DFT results

amorphous Si76Y13Sr11 oxide was studied in r2SCAN+rVV10 (remark: a learned potential made the glass), where its mass density (ρ) equals 2.932 g/cm³, its Young's modulus equals 69.3 GPa, its ⟨CN_cation⟩ equals 4.56, its mean bond length ⟨d⟩ equals 1.897 angstrom and its formation energy equals -3.13 eV atom⁻¹.

non-crystalline Zn$_{0.69}$In$_{0.13}$Sn$_{0.11}$Ga$_{0.07}$O$_{1.21}$ was studied in r2SCAN+rVV10 (remark: a learned potential made the glass), where its mass density (ρ) equals 6.028 g/cm³, its Young's modulus equals 110 GPa, its ⟨CN_cation⟩ equals 4.67, its mean bond length ⟨d⟩ equals 2.028 angstrom and its formation energy equals -1.65 eV atom⁻¹.